Calculated properties

crystal	case	functional	remark	length of the new O-Al bond in the product [Å]	length of the new H-O bond in the product [Å]
bare a-Al₂O₃	ligand transfer O* + Hacac → O-H* + acac*, which hands acac to a top Al atom (originally bonded to 3 O), 1.11 nm² cell	r²SCAN+rVV10	one patch of a glass that a learned potential made	1.84	0.96